First-principles data

Crystal, Symmetry, Method, Modulus of rigidity (Hill average) [GPa], Isotropic Young's modulus in the Voigt–Reuss–Hill (VRH) scheme [GPa], Poisson's ratio νH in the Hill approximation, Longitudinal sound velocity vl (polycrystalline) [km s⁻¹], Transverse elastic wave velocity in the polycrystal [km s⁻¹], Debye temperature derived from elastic moduli [K]
CaLa2Pd, Pnma, PET-OMAD-S (machine-learned potential), 13.61, 35.55, 0.306, 2.869, 1.517, 162.9
cobalt boride (Co2B), I4/mmm, MACE-MPA-0 (machine-learned potential), 44.39, 124.5, 0.402, 6.007, 2.428, 387.0